DFT results

Crystal, Space group, Case, Method, Remark, Work function [eV]
monoclinic TiMoS4, "Cm, No. 8", "2D sheet, 2-layer slab", LDA, -, 6.4
monoclinic ZrTiSe4, "P2/m, No. 10", "2D sheet, 2-layer slab", LDA, -, 5.6
orthorhombic ThFe2CSi(100) slab, "Cmcm, No. 63", 3.9 Å thick film, PBEsol, -, 4.1
LaMn2Si2, I4/mmm, "(101) surface, 7.4 Å film", r2SCAN, -, 4.4
rhombohedral MgAg(10-10) slab, "R-3m, No. 166", 3.4 Å thick film, PBE, -, 3.3
Fe, -, "thin film exposing the (110) face, ~11 Å thick", PBE, doubtful, 4.4
hexagonal HfNi3(0001) slab, "P63/mmc, No. 194", 12.9 Å thick film, RPBE, -, 4.5
hexagonal TaWN2(11-20) slab, "P-6m2, No. 187", 8.7 Å thick film, rev-vdW-DF2, -, 4.8